Calculated properties

Cu3AsSe2S2 (Fmm2) by r2SCAN meta-GGA => interband ε2 (0.5 eV) 25, interband ε2 (0.75 eV) 20, interband ε2 (1 eV) 11, interband ε2 (1.25 eV) 7.6, interband ε2 (1.5 eV) 5.8, interband ε2 (2 eV) 7.0